Calculated properties

Q: What does SevenNet-0 (machine-learned potential) give for 1T-FeCl2 (remark: doubtful: it includes the strain energy of another functional's geometry)?
A: The heat of formation is -0.82 eV/atom.
In experiments on FeCl2 (R-3m), the formation enthalpy is -341.79 kJ/mol (298.15 K).

Q: What does AM05 give for MgIn2Te4 (I-4, no. 82)?
A: The heat of formation is -0.45 eV/atom.

Q: What does DFT-PBE give for HfTi2GeO8 (Pmm2, no. 25) (remark: doubtful: it includes the strain energy of another functional's geometry)?
A: The heat of formation is -2.77 eV/atom.

Q: What does SevenNet-l3i5 (machine-learned potential) give for Na2Pb6BiSbO12 (R-3, no. 148)?
A: The heat of formation is -1.19 eV/atom.

Q: What does DFT-PBE give for SnGeSi2O8 (Pm, no. 6) (remark: doubtful: it includes the strain energy of another functional's geometry)?
A: The heat of formation is -1.89 eV/atom.

Task: estimate the LAK result for LuGa2AlO6 (Cm) (remark: doubtful: it includes the strain energy of another functional's geometry).
Answer: heat of formation -2.91 eV/atom

Q: What does MACE-MPA-0 (machine-learned potential) give for Hf2Zr3S10 (I4/mmm, no. 139)?
A: The heat of formation is -1.28 eV/atom.

Q: What does DFT-PBE give for Sc2Ni2N3Cl3 (P-6m2, no. 187)?
A: The heat of formation is -0.56 eV/atom.

Task: estimate the AM05 result for AuZn (R-3m).
Answer: heat of formation -0.14 eV/atom
When AuZn (Pm-3m) is measured, the formation enthalpy is -46.1 kJ/mol (298 K).

Q: What does DFT-PBEsol give for HfZr2TaSi4 (Pmmm, no. 47)?
A: The heat of formation is -0.52 eV/atom.

Task: estimate the SevenNet-l3i5+D3(BJ) (machine-learned potential) result for 6H-SiC (P6_3mc, no. 186) (starting from the P63mc structure).
Answer: heat of formation -0.32 eV/atom
Experimentally, it has a formation enthalpy of -65.2 kJ/mol, or -0.338 eV/atom (6H, 298 K).

Task: estimate the PBE+U result for MnVO2F2 (Ama2, no. 40).
Answer: heat of formation -2.67 eV/atom